DFT results

Crystal & Space group & System & Functional & Remark & Result \\
\hline
WCu3 & Fm-3m & -1.2% biaxial strain in the (001) plane & WC & - & average v_F 3.396 10⁵ m/s \\
Au2CuZn & P4/mmm & - & DFT-LDA & doubtful & average v_F 11.52 10⁵ m/s \\
Ni1 Os1 Sc2 & P4/mmm & - & DFT (r2SCAN) & - & average v_F 4.943 10⁵ m/s; isotropic shear modulus μ (Hill approximation) 69.05 GPa; isotropic Young's modulus in the Voigt–Reuss–Hill (VRH) scheme 177.8 GPa; C11 255.6 GPa; C12 91.63 GPa; C13 82.34 GPa \\
B11 TiAg & P4/nmm & -0.8% uniaxial strain along [110] & LAK & doubtful & average v_F 4.468 10⁵ m/s \\
C1 Ge1 Si2 & C2/m & - & DFT-LDA & - & average v_F 7.174 10⁵ m/s \\
Sr2PdCd & P4/mmm & - & vdW-DF2 & doubtful & average v_F 5.237 10⁵ m/s \\
InAs & P-6m2 & - & rev-vdW-DF2 & doubtful & average v_F 9.022 10⁵ m/s \\
Ba1 In3 & Pm-3m & - & WC & doubtful & average v_F 6.867 10⁵ m/s \\
Ag2 Mg1 Sn1 & P4/mmm & - & LAK & doubtful & average v_F 10.51 10⁵ m/s \\
Co2 Ni1 W1 & P4/mmm & - & WC & - & average v_F 2.371 10⁵ m/s \\
ZrPo & P63/mmc & - & rev-vdW-DF2 & - & average v_F 1.670 10⁵ m/s \\
Au1 P1 Te1 & Cm & - & DFT-LDA & - & average v_F 6.689 10⁵ m/s \\